## InZnZr4 [C2/m, #12]
GGA-PBEsol results
Debye temperature derived from elastic moduli: 293.2 K

## GaIr2Hf [Fmmm, #69]
r²SCAN results
Debye temperature derived from elastic moduli: 323.7 K

## Hg4SeS3 [Cm, #8]
GGA-PBEsol results
Debye temperature derived from elastic moduli: 157.6 K

## CuInTeS [P1]
PET-OMat-S+D3(BJ) (machine-learned potential) results
Debye temperature derived from elastic moduli: 215.1 K

## Au2Ba8P [C2/m, #12]
GGA-PBEsol results
Debye temperature derived from elastic moduli: 104.4 K

## SnAu2SrSeS3 [P1, #1]
PET-MAD-S 1.6 (machine-learned potential) results
Debye temperature derived from elastic moduli: 134.9 K

## PdAuAg4 [C2/m]
GGA-PBEsol results
Debye temperature derived from elastic moduli: 237.4 K

## V2Ti3N4 [C2/m, #12]
GGA-PBEsol results
Debye temperature derived from elastic moduli: 827.1 K

## Sn2NiCu2Au [C2/m, #12]
GGA-PBEsol results
Debye temperature derived from elastic moduli: 267.9 K

## PtIrTiMg [I-4m2, #119]
GGA-PBEsol results
Debye temperature derived from elastic moduli: 362.9 K

## Al3Au3Se5S [Cm, #8]
HSE results
Debye temperature derived from elastic moduli: 227.7 K

## Ca3SO5 [Imm2, #44]
MACE-MPA-0 (machine-learned potential) results
Debye temperature derived from elastic moduli: 446.7 K

## Co5Mn3 [Pmm2, #25]
MEAM (force field) results
Debye temperature derived from elastic moduli: 399.4 K

## AgAuPdY [I-4m2, #119]
GGA-PBEsol results
Debye temperature derived from elastic moduli: 238.4 K

## In5Sn6 [C2/m]
r²SCAN results
Debye temperature derived from elastic moduli: 165.1 K

## CaSrBa2S4 [Cmmm, #65]
r²SCAN results
Debye temperature derived from elastic moduli: 304.1 K

## AuCu3ZrLi [R3m, #160]
MACE-MPA-0 (machine-learned potential) results
Debye temperature derived from elastic moduli: 288.9 K

## Cu3Co3Pt2 [C222, #21]
EAM (force field) results
Debye temperature derived from elastic moduli: 299.1 K

## SnGa2Cr12 [I4/m, #87]
MACE-MPA-0 (machine-learned potential) results
Debye temperature derived from elastic moduli: 499.2 K

## SnSiGe2Se8 [C2, #5]
HSE results
Debye temperature derived from elastic moduli: 174.8 K

## Ga2CuLiSe4 [I-42m, #121]
r²SCAN results
Debye temperature derived from elastic moduli: 270.6 K

## Ca2PoTe [P4/mmm, #123]
PET-MAD-S 1.6 (machine-learned potential) results
Debye temperature derived from elastic moduli: 229.3 K

## aluminium vanadate [Cmcm, #63]
r²SCAN results
Debye temperature derived from elastic moduli: 679.2 K

## W3Fe4Ga [Pmmm]
PET-OMat-S (machine-learned potential) results
Debye temperature derived from elastic moduli: 316.7 K

## Sn2CuAuAg7 [Cm, #8]
PET-OMat-S (machine-learned potential) results
Debye temperature derived from elastic moduli: 158.2 K

## Cd2Ge2PAs3 [C2, #5]
PET-MAD-S 1.6+D3(BJ) (machine-learned potential) results
Debye temperature derived from elastic moduli: 271.8 K

## Lu4Te2SeS [P2/m, #10]
HSE results
Debye temperature derived from elastic moduli: 220.8 K

## Cu3NiPt2 [C2/m, #12]
GGA-PBEsol results
Debye temperature derived from elastic moduli: 344.1 K

## GaIn2Zn9Ca3 [Fmm2, #42]
SevenNet-0 (machine-learned potential) results
Debye temperature derived from elastic moduli: 158.1 K

## Si2AsNO [P21, #4]
SevenNet-0 (machine-learned potential) results
Debye temperature derived from elastic moduli: 371.1 K

## L12 Au3Pt [Pm-3m, #221]
MACE-MPA-0 (machine-learned potential) results
Debye temperature derived from elastic moduli: 169.5 K

## K2ICl [P4/mmm, #123]
PET-OMAD-S (machine-learned potential) results
Debye temperature derived from elastic moduli: 164.9 K